First-principles data

Task: estimate the r²SCAN on HSE06 geometries result for H_i in cubic BN in F-43m, #216 (charge 0, spin 1/2, about C3v symmetry, nucleus: N with 4 B at 1.55 to 1.56 Å, 3.66 Å from the atom with the most spin, mean of 3 alike) (remark: in a test radical the isotropic part was over 25% off the all-electron value).
Answer: isotropic ¹⁴N hfcc 9.16 MHz and nitrogen-14 anisotropic hyperfine parameter (A∥ − a)/2 0.47 MHz

Q: What does r2SCAN give for a Zn atom (bonded to 4 O at 1.90 to 2.08 Å) in amorphous In-Ga-Zn-O (In:Ga:Zn = 3:2:1) (defect-free, quenched sample 1) (remark: such values missed their lab check; a learned potential made the glass)?
A: The C_Q(⁶⁷Zn) is 21.2 MHz and the asymmetry parameter of the nuclear quadrupole interaction is 0.42.